r2SCAN meta-GGA run on amorphous Ga-Zn oxide (Ga:Zn = 5:1), Zn atom (neighbours O at 1.90, 1.95 and 1.98 Å; nearest metal Ga at 3.02 Å; 2.55 Å from the defect) at interstitial H (charge +1; as a hydroxyl; nearest metals Ga at 2.3 Å, Ga at 2.5 Å, Zn at 2.6 Å, Ga at 2.6 Å and Zn at 3.1 Å) (remark: such values missed their lab check; a learned potential made the glass) finished: ⁶⁷Zn C_Q = 37.5 MHz, EFG asymmetry parameter η = 0.29
r2SCAN meta-GGA run on amorphous oxide with a metal composition of In:Ga:Zn = 1:3:6, Zn atom (bonded to 4 O; 3.37 Å from the defect) at an O vacancy holding one H (charge +1; as H on metal; the missing O was bonded to 1 Ga and 2 Zn; nearest metals Zn at 1.8 Å, Ga at 1.8 Å, Ga at 2.8 Å, Zn at 2.9 Å and Zn at 3.4 Å) (remark: such values missed their lab check; a learned potential made the glass; the sign means little, as η is near 1) finished: ⁶⁷Zn C_Q = 15.1 MHz, EFG asymmetry parameter η = 1